crystal & system & method & remark & segregation energy from the same defect in bulk MoSi2 (negative if bound) [eV] \\
\hline
diffusion of the Si self-interstitial along the coincidence interface of tetragonal MoSi2(110) with Si-terminated 3C-SiC(111) & matched at 4:9 surface cells, rotated by 0.1°, SiC strained by -2% and -2.3% & r2SCAN meta-GGA & this method missed its lab check; an idealized interface & -2.67 \\
diffusion of the pair of substitutional Cu and a vacancy on Si sites along the (114)[1-10] symmetric tilt grain boundary in C11b MoSi2 & - & r2SCAN meta-GGA & not checked against measurements & -3.75 \\
diffusion of the interstitial H along the coincidence interface of tetragonal MoSi2(110) with TiN(001) & matched at 6:12 surface cells, rotated by 1.7°, TiN strained by 2.7% and -3.8% & DFT (PBEsol) & the same calculation in r2SCAN missed its lab check; an idealized interface & -0.95 \\